First-principles data

At the r2SCAN+rVV10 level, hexagonal ReTe₂ [#187] shows an average DOS within approximately ±0.2 eV of the Fermi level of 0.702 states/eV per atom.

At the DFT (r2SCAN) level, monoclinic LuH₂S₂Cl [#11] shows an average volume per atom of 18.1 A^3/atom.

According to DFT (PBEsol), Sn3Si4C3 [R3m] (+2% biaxial strain in the (0001) plane) (remark: without LO-TO splitting) has a highest Γ-point phonon frequency of 838 cm⁻¹.

At the DFT-LDA level, trigonal ordered In₀.₂₅Ga₀.₇₅P [#156] (biaxially strained by -2.4% in the (101̄0) plane) shows a calculated band gap Eg of 0.57 eV.

At the DFT (r2SCAN) level, rhombohedral ordered IrPTe₀.₇₅S₀.₂₅ [#146] (biaxially strained by -1.5% in the (0001) plane) shows a strain energy per atom of 7.892 meV/atom and a direction-averaged in-plane stress σip (positive for tension) of -4.837 GPa.

According to PBEsol+D3(BJ), monoclinic Sr₂AgAuO₄ [#12] (biaxially strained by -0.5% in the (100) plane) has a strain energy per atom of 0.407 meV/atom and a direction-averaged in-plane stress σip (positive for tension) of -0.641 GPa.

According to rVV10, hexagonal ordered GaSe₀.₇₅S₀.₂₅ [#186] (biaxially strained by +1.2% in the (0001) plane) has a softest optical mode frequency at q = 0 (negative if unstable) of 12.69 cm⁻¹.

At the rMS-RPBEl level, tetragonal YCu₂GeSi [#107] shows an average DOS within approximately ±0.2 eV of the Fermi level of 0.230 states/eV per atom.

At the DFT (r2SCAN) level, Ti2Ag3 [C2/m] (remark: doubtful: two programs disagree under PBEsol) shows a magnetization M of 0.66 μB/atom.

At the PET-MAD-S 1.6 (machine-learned potential) level, orthorhombic ordered Ga₀.₂Al₀.₈N [#44] shows a Debye temperature (elastic) of 862.0 K.

According to SOGGA11-X, rhombohedral AgNa₂YCl₆ [#146] (lattice parameters set to KNa₂YCl₆ values) has a calculated band gap Eg of 7.09 eV.

According to DFT (PBEsol), orthorhombic SrAgGa [#44] has a longitudinal wave speed cL in a polycrystal of 3.652 km/s, a polycrystalline transverse sound velocity of 1.970 km/s and a Debye temperature (elastic) of 228.7 K.

According to BEEF-vdW, monoclinic MgAs₄ [#14] has a formation energy from the elements of -0.22 eV/atom. In the lab, MgAs4 (P41212) shows a formation enthalpy of -126 kJ/mol (298 K).

According to rMS-RPBEl, rhombohedral Pb₂Cd₃STe₄ [#160] has an average electron effective mass of 0.20 m_0.

According to GAM, tetragonal SnGeSi₄ [#119] has an average volume per atom of 23.0 A^3/atom.

At the DFT (PBEsol) level, monoclinic Li₃TaO₄ [#12] (biaxially strained by -2% in the (001) plane) shows a maximum first-shell bond length around tantalum of 2.012 angstrom and an ε⊥ (normal to the (001) plane) of 1.013 %.

At the r2SCAN+rVV10 level, orthorhombic MgCuAl [#74] shows an average volume per atom of 15.5 A^3/atom.

According to SevenNet-0 (machine-learned potential), cubic ordered Sr₀.₅Ca₀.₅Al₀.₅Ga₀.₅ [#216] has an average volume per atom of 27.7 A^3/atom.

At the DFT (PBEsol) level, tetragonal ordered AgBr₀.₂I₀.₈ [#139] shows a formation energy from the elements of -0.32 eV/atom.

At the DFT (PBEsol) level, cubic Ce₃SnO₈ [#221] shows a mh* (harmonic average over directions) of 2.428 m_0 and a maximum phonon frequency at Γ (simulation cell) of 584.0 cm⁻¹.

According to r2SCANh+SOC, tetragonal La₂Zr₂O₅Se₂ [#139] (at 6 gigapascals) has an average volume per atom of 17.9 A^3/atom.

According to MACE-MPA-0 (machine-learned potential), monoclinic ordered Sr₀.₅Ca₀.₅N₂ [#5] (+2% [010] uniaxial strain) has a strain energy per atom of 0.826 meV/atom and a σ_uniaxial (tensile > 0) of 0.837 GPa.

According to hybrid DFT (HSE06), monoclinic ordered Hf₀.₅Zr₀.₅O₂ [#12] has a calculated minimum direct energy gap of 6.019 eV.

According to DFT (PBEsol), ScLiS2 [R-3m] has an average volume per atom of 22.1 A^3/atom.